When the reaction Ru(dmbd)(CO)3* → Ru(dmbd)(CO)2* + CO* on Ru(0001) precovered with 3.8 NH per nm² (1.59 nm² cell, dmbd: 2,3-dimethylbutadiene) is calculated with rev-vdW-DF2 (remark: this method missed its lab check on clean surfaces' barriers; it binds differently on the clean surface), the ΔΔE_TS (covered − clean, each vs. gas phase) is 0.71 eV.
When chlorine adatom on a single layer of MoSi2N4 in vacuum, with no substrate is calculated with dielectric-dependent range-separated hybrid r²SCAN, the q at E_F = E_VBM + E_g/2 is -1 e, the highest accessible stable charge state q is 1 e and the lowest stable charge state is -1 e.
When Ga_Ge substitutional impurity in free-standing monolayer GeS with a puckered honeycomb lattice is calculated with r²SCAN+rVV10 (remark: a lower bound, as the guest's own compounds aren't counted; not checked against measurements), the E_f(q = 0), Ge-rich, μ_Ga = μ(solid Ga) is 0.08 eV and the E_f(q = 0), S-rich, μ_Ga = μ(solid Ga) is -0.24 eV.
When gallium-doped tetragonal ZrO2 (space group P42/nmc) with Ga on 6.25% of its cation sites and compensating vacancies on 1.56% of its O sites (clamped to the polar phase's (001) plane at +1% biaxial strain, in its own lowest orientation, one quasi-random Zr30Ga2O63 cell) is calculated with r²SCAN+rVV10 (remark: the tetragonal cell is distorted, and is tetragonal only on average), the average Bader charge of Ga is 1.99 e, the average Bader charge of Zr is 2.69 e and the average Bader charge of O is -1.34 e.
We ran B2GP-PLYP-D3(BJ)//ωB97X-D3(BJ) on the gas-phase dissociative electron attachment e⁻ + RuHF → RuH + F⁻ (remark: not checked against measurements; a ground state's spin is unsure) and found that its thermochemical threshold at 0 K is 1.01 eV.
When an isolated pair of neutral Sn and Pt atoms (lowest electronic state found) is calculated with scalar-relativistic r²SCAN, the energy of the HOMO with the atoms 0.4 Å apart is -5.79 eV, the energy of the HOMO with the atoms 0.45 Å apart is -5.91 eV, the energy of the HOMO with the atoms 0.5 Å apart is -5.52 eV, the energy of the HOMO with the atoms 0.6 Å apart is -2.12 eV, the energy of the HOMO with the atoms 0.7 Å apart is -3.40 eV and the energy of the HOMO with the atoms 0.8 Å apart is -4.37 eV.
We ran r²SCAN+rVV10 on wurtzite AlN alloyed with Mg and Ta at 33.3% and 16.7% of the cation sites, respectively (stress-free, one quasi-random Al24Mg16Ta8N48 cell) and found that its effective CN of Al is 3.8, its average first-shell bond length of Al is 1.898 Å, its effective CN of Ta is 3.9, its average first-shell bond length of Ta is 1.951 Å, its effective CN of Mg is 3.9 and its average first-shell bond length of Mg is 2.050 Å.
When the reaction TaI5(g) + 2 SiCl4(g) + 13/2 H2(g) → TaSi2(s) + 8 HCl(g) + 5 HI(g) is calculated with optB88-vdW//rev-vdW-DF2 (remark: this method missed its lab check, putting depositions too far uphill), the ΔE_elec of reaction is 8.84 eV, the ΔG_rxn (200 °C, each gas at 1 bar) is 6.00 eV, the ΔG_rxn (300 °C, each gas at 1 bar) is 5.44 eV and the ΔG_rxn (400 °C, each gas at 1 bar) is 4.88 eV.
We ran PBEsol on Ce-doped monoclinic HfO2 (P21/c) with 12.5% of cation sites substituted (clamped to the polar phase's (001) plane at +2% biaxial strain, in its own lowest orientation, one quasi-random Hf28Ce4O64 cell) (remark: not checked against measurements) and found that its smallest of the three pseudocubic lattice parameters is 5.173 Å, its b_pc (a_pc ≤ b_pc ≤ c_pc) is 5.173 Å and its longest pseudocubic lattice parameter is 5.371 Å.
When the exchange reaction Ti(CH3)Cl3(g) + BH3(g) → TiH(CH3)Cl2(g) + BH2Cl(g) is calculated with ωB97X-D3(BJ), the d(Ti–H) of the new bond in the first product is 1.68 Å, the MBO of the newly formed Ti–H bond in product 1 is 0.97 and the Ti Hirshfeld charge (first product) is 0.47 e.
We ran HSE06 on r²SCAN geometries on an O atom (bonded to 2 In and 2 Zn; 2.90 Å from the defect) at an O vacancy holding two H (charge 0; as two H on metals; the missing O was bonded to 4 In; nearest metals In at 2.3 Å, In at 2.6 Å, In at 2.6 Å, In at 2.8 Å and Zn at 3.0 Å) in a-InZnO (In:Zn = 1:2) (remark: such values missed their lab check; a learned potential made the glass) and found that its C_Q (e²qQ/h) of ¹⁷O is -2.02 MHz.
When the band of the scissor of NH2 bonded to Si (one mode per cell) at the reacting site after the step N-MoCl4* + NH3 → N-MoCl3(NH2)* + HCl (earlier: MoCl5 binds at N-H and loses Cl as HCl; one surface proton had also moved) on β-Si3N4(0001) with surface densities of 6.0 nm⁻² for NH2 and 6.0 nm⁻² for NH (1.5 nm² cell) is calculated with rev-vdW-DF2 (remark: such values missed their lab check in r2SCAN+rVV10; the product may have lower forms), the harmonic vibrational frequency is 1485 cm⁻¹.
We ran r²SCAN+rVV10//rev-vdW-DF2 on the SiClN(CH3)2 adsorbate on a Ni/Si-terminated NiSi(010) slab (bulk axes b < a < c) (remark: the same calculation in rev-vdW-DF2 missed its lab check) and found that its formation energy relative to CH4(g), NH3(g), SiH4(g), HCl(g) and H2(g) is -1.37 eV.
We ran PBEsol on perovskite SrZrO3 with 2 Ba for Sr in 8 formula units (one quasi-random cell, stress-free, space group P21/m, pseudocubic axes a ≤ b ≤ c) (remark: the same calculation in r2SCAN+rVV10 missed its lab check) and found that its frequency of the a-polarised soft phonon is 113 cm⁻¹, its soft-mode frequency along the b axis is 123 cm⁻¹, its ω_soft (E ∥ c) is 123 cm⁻¹, its proportion of the ionic dielectric response along a arising from the soft phonon is 0.23, its soft-mode fraction of the ionic dielectric constant along b is 0.21 and its fractional soft-mode contribution to ε_ion along c is 0.10.
We ran r²SCAN-D4//ωB97X-D3(BJ) on the gas-phase dissociative ionization e⁻ + GeH3(iPr) → GeH2(iPr) + H⁺ + 2 e⁻ (remark: not checked against measurements) and found that its thermochemical threshold at 0 K is 17.08 eV.
We ran r2SCAN on an In atom (neighbours O at 2.08, 2.13, 2.19 and 2.22 Å; H at 1.80 Å; nearest metal Zn at 3.04 Å; 1.8 Å from the defect) at an O vacancy holding one H (charge +1; as H on metal; the missing O was bonded to 2 In, 1 Ga and 1 Zn; nearest metals In at 2.1 Å, Ga at 2.1 Å, In at 2.2 Å, Zn at 2.4 Å and Zn at 3.4 Å) in amorphous multicomponent oxide with In, Ga and Zn cations in a mole ratio of 4:1:1 (remark: not checked against measurements; a learned potential made the glass; without the cell's charged background, about 0.2 eV higher per unit of positive charge; with the core hole its sign may differ) and found that its initial-state In 1s core-level shift (CLS) from the mean In binding energy in the defect-free film is 0.46 eV and its initial-state In 1s core-level binding energy shift relative to the same atom in the defect-free structure is 0.23 eV.
When a Zn atom (bonded to 4 O; to 5 O without the defect; 3.89 Å from the defect) at an O vacancy (charge +2; the missing O was bonded to 1 In, 1 Ga and 1 Zn; nearest metals Zn at 1.7 Å, In at 2.1 Å, Ga at 2.9 Å, Zn at 3.2 Å and Zn at 3.5 Å) in amorphous phase of InGaZnO4 (270 K/ps quench) is calculated with LAK on r²SCAN geometries (remark: such values missed their lab check; a learned potential made the glass; includes a lasting rearrangement of the glass), the ⁶⁷Zn NMR quadrupolar coupling parameter C_Q is -20.7 MHz.
We ran DD-r²SCAN on the H_{i}–Al_{Zr} pair in HZO (HfZrO4) (space group Pc) (an ordered alloy, in its lowest form at each charge) (remark: not checked against measurements) and found that its lowest principal value of the force dipole tensor at defect charge q = 0 (positive when it dilates the crystal) is -10.6 eV, its intermediate eigenvalue of the elastic dipole tensor in charge state 0 (positive for lattice expansion) is -3.8 eV and its elastic dipole tensor, max. principal value (q = 0, > 0 for expansion) is 7.2 eV.
We ran r2SCAN on an O atom (bonded to 1 Ga and 3 Zn; 2.63 Å from the defect) at an O vacancy holding one H (charge -1; as H on metal; the missing O was bonded to 1 Ga and 3 Zn; nearest metals Ga at 1.7 Å, Zn at 2.0 Å, Zn at 2.5 Å, Zn at 2.6 Å and Zn at 3.3 Å) in amorphous multicomponent oxide with In, Ga and Zn cations in a mole ratio of 1:1:4 (remark: such values missed their lab check; a learned potential made the glass; it may ionize in a larger cell; metals trap two of the electrons, and in HSE06 such forms are almost never as stable as charge +1; includes a lasting rearrangement of the glass) and found that its C_Q (e²qQ/h) of ¹⁷O is -2.93 MHz and its electric-field-gradient (EFG) asymmetry η is 0.68.
We ran HSE06 (relaxed in HSE06) on H interstitial in amorphous In-Ga-Zn-O (In:Ga:Zn = 2:1:1) (171-atom sample no. 4) (remark: a learned potential made the glass; the activation energy is too high, to judge by measurements) and found that its minimax barrier for long-range diffusion starting at the lowest-energy site, charge state +1 is 1.16 eV.
We ran harmonic transition-state theory on r²SCAN+rVV10//rev-vdW-DF2 on the elementary step SiF2* → SiF* + F* on the Si termination of C54-TiSi2(111) at 17.6 nm⁻² Si precoverage (1.36 nm² cell) (remark: the same calculation in rev-vdW-DF2 missed its lab check on clean surfaces' barriers; the layer has a lower arrangement that the search missed; the barrier may be far too high, as the path may not begin at the reactant's lowest pose; the surface itself rearranges; the layer rearranges into a lower form than its reference; the search may have missed a lower arrangement of the layer) and found that its reactive sticking coefficient at 300 °C (log10) is 0.0.
We ran PBE0-D3(BJ) on the gas-phase reaction AlEt2Cl → AlHEtCl + C2H4 (remark: the same calculation in ωB97M-V missed its lab check; the saddle lies below the separated products) and found that its ΔH^‡(298 K), single step is 132.3 kJ mol⁻¹ and its Δ‡S (one step, 298 K, 1 bar) is -13 J/(mol K).
When Ca-doped m-Hf0.25Zr0.75O2 (P21/c), 3.12 cat% Ca, with 1.56% compensating O vacancies (stress-free, one quasi-random Zr24Hf7CaO63 cell) is calculated with r²SCAN+rVV10, the lattice angle β is 99.3 degrees and the V/N_cation is 35.06 Å^3.
We ran DLPNO-CCSD(T)/CBS//B3LYP-D4 plus ωB97M-V/SMD solvation on the Si-O bond-breaking step for hydrogen silsesquioxane (cluster model SiH3-OSiH3) reacting with HF in water (3 further explicit waters, etchant at 1 mol/L, associative path) (remark: this method missed its lab check) and found that its Gibbs free energy of the reactant complex relative to the separated reactants at 25 °C is 33.2 kJ mol⁻¹, its Gibbs free energy of the first intermediate (adduct) relative to the separated reactants at 25 °C is 64.6 kJ mol⁻¹, its relative free energy at 25 °C of the adduct formed as the second intermediate, with the sum of the isolated reactants set to zero is 26.5 kJ mol⁻¹ and its relative Gibbs energy of the post-reaction complex (25 °C, separated reactants as zero) is 21.0 kJ mol⁻¹.